an individual Ni adatom at the Zr(0001) B-step with triangular microfacets was studied in transition-state theory on RPBE with PBEsol's prefactor (remark: the same calculation in r2SCAN+rVV10 missed its lab check on barriers; the adatom is metastable, as it's lower once it enters or rearranges the surface; the program warned about an electronic state; the slab's magnetism may be an artefact; only a scale, as the barrier is under 3 kT), where its rate per path of hopping on the terrace (400 °C) equals 1.8e+11 s⁻¹.